Calculated properties

Au2Zn3 [P-3m1], (0001) surface, 10.6 Å film; r2SCAN; mean distance to the closest neighbouring atom: 2.585 Å; height difference between the highest and lowest nuclei in the film: 8.861 Å; shortest interatomic contact: 2.553 Å